DFT results

crystal; space group; case; theory; remark; result
ZrNb2N3; Immm; +2.4% equibiaxial strain in (100), other strain components zero; PET-OMat-S (machine-learned potential); -; "energy relative to the unstrained cell 24.30 meV/atom; mean in-plane stress, positive in tension 13.52 GPa"
BiInSb2Te6; -; two-dimensional (2D) nanosheet, under an in-plane biaxial strain of -1.2%; PET-OMat-S (machine-learned potential); -; "energy relative to the unstrained cell 1.965 meV/atom; mean in-plane stress, positive in tension -0.812 N/m"
PbCdSeTe; R3m; uniaxial strain ∥ [0001]: -1.6%; PET-OMat-S (machine-learned potential); -; "energy relative to the unstrained cell 0.972 meV/atom; uniaxial stress, positive in tension -0.593 GPa"
TiTa5Ru6; P2/m; -3% biaxial strain in the (010) plane, other dimensions held; MACE-MPA-0 (machine-learned potential); -; "energy relative to the unstrained cell 51.98 meV/atom; mean in-plane stress, positive in tension -18.94 GPa"
SnSi5; P3m1; (0001) plane strained biaxially by +2.4%; DFT-LDA; -; "energy relative to the unstrained cell 13.44 meV/atom; mean in-plane stress, positive in tension 4.090 GPa"
NaYBi6; P4/mmm; (001) plane strained biaxially by -3%; revPBE; doubtful; energy relative to the unstrained cell 1.939 meV/atom
CuPt-ordered Ga2PAs; R3m; -1% uniaxial strain along [11-20]; GFN1-xTB (tight binding); -; "energy relative to the unstrained cell 0.662 meV/atom; uniaxial stress, positive in tension -0.935 GPa"
Ti2ZrS3Se3; P3m1; [1-100] axis strained by +4.5%, remaining dimensions unchanged; rev-vdW-DF2; -; "energy relative to the unstrained cell 13.12 meV/atom; uniaxial stress, positive in tension 4.593 GPa"
barium metasilicate (BaSiO3); Amm2; (001) plane strained biaxially by -2%; RPBE; -; "energy relative to the unstrained cell 7.446 meV/atom; mean in-plane stress, positive in tension -4.335 GPa"
CaMoO3; Cmcm; -4.5% equibiaxial strain in (001), other strain components zero; DFT (PBEsol); doubtful; energy relative to the unstrained cell 65.23 meV/atom
Fe3CoB2; Fmm2; uniaxial strain ∥ [010]: +2.4%; MACE-MPA-0 (machine-learned potential); -; "energy relative to the unstrained cell 5.579 meV/atom; uniaxial stress, positive in tension 8.142 GPa"
H4SnN2F2; C2/m; sheared by +0.75% between the [001] and [010] axes; DFT-LDA; -; "energy relative to the unstrained cell -0.006 meV/atom; shear stress -0.023 GPa"
ordered In0.5Al0.5ScO3; R3; (0001) plane strained biaxially by +1%; DFT (PBE); doubtful: it includes the strain energy of another functional's geometry; energy relative to the unstrained cell -8.293 meV/atom
ZrTi2MoSi8; C222; uniaxial strain ∥ [001]: -2.4%; SevenNet-0 (machine-learned potential); -; "energy relative to the unstrained cell 4.197 meV/atom; uniaxial stress, positive in tension -3.996 GPa"
wurtzite BeTe; P63mc; -0.75% biaxial strain in the (0001) plane; PET-OMat-S (machine-learned potential); -; "energy relative to the unstrained cell 1.084 meV/atom; mean in-plane stress, positive in tension -1.063 GPa"
HfPtS4; P2/m; +1.5% biaxial strain in the (100) plane; PBE+D3(BJ); -; "energy relative to the unstrained cell 3.748 meV/atom; mean in-plane stress, positive in tension 2.117 GPa"
Ba2TiPbO6; Amm2; [100] axis strained by -4.5%, remaining dimensions unchanged; MACE-MPA-0+D3(BJ) (machine-learned potential); -; "energy relative to the unstrained cell 24.78 meV/atom; uniaxial stress, positive in tension -12.53 GPa"
CdCuAl4O8; F-43m; +1% biaxial strain in the (001) plane; SevenNet-0 (machine-learned potential); -; "energy relative to the unstrained cell 0.919 meV/atom; mean in-plane stress, positive in tension 1.415 GPa"
RuSe2; Pnnm; -2.4% uniaxial strain along [010]; DFT (PBEsol); -; "energy relative to the unstrained cell 10.38 meV/atom; uniaxial stress, positive in tension -7.674 GPa"
Li2NiMn3O8; R-3m; (0001) plane strained biaxially by -0.5%; LDA+U; "not the ground state; doubtful: it includes the strain energy of another functional's geometry"; energy relative to the unstrained cell -2.218 meV/atom
Na6Sn2S7; C2/c; -2.25% biaxial strain in the (100) plane, other dimensions held; PET-OMAD-S (machine-learned potential); -; "energy relative to the unstrained cell 4.924 meV/atom; mean in-plane stress, positive in tension -1.545 GPa"
ordered GaAs0.5Sb0.5; Pmm2; (001) plane strained biaxially by +1%; DFT (PBE); -; "energy relative to the unstrained cell 1.398 meV/atom; mean in-plane stress, positive in tension 0.866 GPa"
CaCu2O2; I4_1/amd; uniaxial strain ∥ [110]: -0.8%; DFT-LDA; -; "energy relative to the unstrained cell 0.172 meV/atom; uniaxial stress, positive in tension -0.568 GPa"
AlN; Fm-3m; -1% biaxial strain in the (001) plane; DFT (PBE); -; "energy relative to the unstrained cell 2.578 meV/atom; mean in-plane stress, positive in tension -4.869 GPa"